[a mean-field microkinetic model on optB88-vdW//rev-vdW-DF2 (worse than guessing on published processes)] thermal ALD of molybdenum films on Mo(110) from Mo(CO)6, with (CH3)2NNH2 as the second reactant, doses: 10 Pa for 2 s then 100 Pa for 10 s, with 5 s purges (remark: this model missed its lab check; the model has no sink for the precursor's carbon, so any that stays limits growth; saturation is unsure, as dense layers rebuild the surface; no growth of Mo, with solid C favoured; that may be false, as this functional puts deposition too far uphill; a gap in growth may be false, as a full layer can jam in the model): net GPC (Mo, 200 °C) = 0.00 atoms/nm²